DFT results

1. intermetallic V$_2$W$_3$ [C2/m], +2.4% uniaxial strain parallel to [001]: PBEsol (remark: doubtful) strain energy 5.533 meV/atom